First-principles data

crystal & space group & theory & remark & formation energy [eV per atom] & lab value \\
\hline
HoPt3 & Pm-3m & revPBE & - & -1.01 & - \\
Na$_6$Si$_3$OS$_8$ & P2$_1$/c & PBE+D3 & - & -1.25 & - \\
Pb$_7$O$_4$(BO$_3$)Br$_3$ & C2/c & rVV10 & - & -1.42 & - \\
ZrI$_3$ & Pmmn & MACE-MPA-0 (a learned potential that was trained on PBE), at its own relaxed structure and not DFT's & in space group P6_3/mcm & -0.97 & ZrI3 (phase not stated): formation enthalpy = -397.48 kJ/mol, or -1.0299 eV/atom (298 K) \\
zinc-blende AlP & F-43m & OFR2 & - & -0.67 & formation enthalpy = -164.4 kJ/mol (cubic, 298 K) \\
K$_3$B$_6$O$_{10}$Br & R3m & HSE06+D3 & - & -2.51 & - \\
K2Au2SnS4 & P-1 & hybrid DFT (HSE06) & - & -0.76 & - \\
Zn$_3$P$_2$S$_8$ & P-4n2 & OFR2 & - & -0.51 & - \\
RbPb$_2$Cl$_5$ & P2$_1$/c & RPBE & - & -1.40 & - \\
delafossite CoPdO2 & R-3m & r2SCAN+rVV10 & - & -1.11 & - \\
LaSbS$_2$Br$_2$ & P2$_1$/c & BEEF-vdW & - & -1.37 & - \\
marcasite-type RuP$_2$ & Pnnm & B3LYP & - & -0.68 & - \\
CsDyZnTe$_3$ & Cmcm & DFT (PBEsol) & - & -1.08 & - \\
TlAgSe2 & P-31m & DFT (r2SCAN) & - & 0.05 & - \\
Ba$_2$SmInTe$_5$ & Cmc2$_1$ & DFT (PBE) & - & -1.32 & - \\
huntite-type YAl$_3$(BO$_3$)$_4$ & - & vdW-DF2 & - & -3.14 & - \\